First-principles data

[HSE06] Hf₃ZrMn₂ (P4/mmm), neutral Hf self-interstitial (Hfᵢ), supercell size: 24 atoms, reference: pure elements (remark: doubtful: it includes the strain energy of another functional's geometry): formation energy = 7.00 eV
[r2SCAN] Sr₄SiGeO₈ (F222): mixing energy relative to Sr₂GeO₄ and Sr₂SiO₄ in the Fddd structure = 3.596 meV per atom
[LDA] HgZn₂STe₂ (P3m1), neutral Te vacancy (V(Te)) (next to 3 Hg and 1 Zn), simulation box of 24 atoms: computed highest occupied to lowest unoccupied eigenvalue gap = 0.115 eV
[r2SCAN] Ag₂CdSiS₃Se (Cm), (0 1 0) slab, film thickness 11.7 Å: conduction band minimum below the vacuum level = 4.38 eV
[r2SCAN] Y₆AsBi₃Sb₂ (C2): average distance from Sb to its 6 nearest neighbors = 3.107 angstrom, average distance from Bi to its 6 nearest neighbors = 3.138 angstrom
[LDA] Fe₂PtPdNi₂ (P4/mmm), (1 0 1) slab, film thickness 7.7 Å (remark: doubtful: it includes the strain energy of another functional's geometry): surface formation energy = 2.67 J/m^2
[r2SCAN] SrAgCu (I-4m2), (1 0 0) slab, film thickness 8.5 Å: surface formation energy = 0.81 J/m^2
[HSE12s] Mg₈Ag₆Sn, thin (10-11)-oriented layer, roughly 13 angstroms thick, using the ordered phase's crystallographic axes: work function φ = 3.98 eV
[HSE06] SrMgIn₂Al (I-4m2): N(E) within ~0.4 eV of E_F = 0.219 states/eV per atom
[HSE06] Cd₈SeSTe₆ (Pm): computed electronic band gap = 1.20 eV
[HSE03+SOC] MgPt₂Al (I4/mmm), (1 0 0) slab, film thickness 6.1 Å: computed electronic band gap = 0.00 eV
[r2SCAN] Sr3In2P4 (Pnnm): atomic volume = 27.1 Å³ per atom
[HSE06] EuFe₄Al₈ (I4/mmm), neutral Al vacancy (V(Al)) (10-fold site), simulation box of 26 atoms: N(E) within ~0.4 eV of E_F = 0.287 states/eV per atom, near-E_F spin polarization = -11.31 %, total magnetic moment per cell = 33.63 Bohr magnetons, largest local spin magnetic moment μ_spin = 6.825 Bohr magnetons
[LDA] NiCu₄Al₅ (P4/mmm), (1 0 1) slab, film thickness 5.8 Å (remark: doubtful): N(E) within ~0.2 eV of E_F = 0.415 states/eV per atom
[PBEsol] CaPdBi, thin (110)-oriented layer, with a thickness of about 7 Å (remark: doubtful): N(E) within ~0.2 eV of E_F = 0.737 states/eV per atom
[r2SCAN] Zr₂Ta₂WC₅ (C2/m), (1 0 0) slab, film thickness 4.6 Å: work function φ = 4.71 eV